Computed values

GaAl2P3 (Cc), Ge on P's site
functional: the study of a defect (r2SCAN, against HSE06's band edges, with one trapped carrier's self-interaction removed)
defect's formation energy in mid-gap, under the growth that favours it: 1.11 eV
defect's formation energy in mid-gap on its cheapest site, under the growth that favours it: 0.95 eV